rev-vdW-DF2 gives an ordered monolayer of the thiol C12H23F3S (R-SH → RS* + ½ H2, R = 12,12,12-trifluorododecyl) on Cu(111) (clean surface) (4.55 × 10¹⁴ molecules/cm², 1 per cell) (remark: this kind of calculation missed its lab check; without the metal adatoms that real thiolates bind; such changes were mostly too negative) a work-function modification Δϕ due to the coating of 0.09 eV.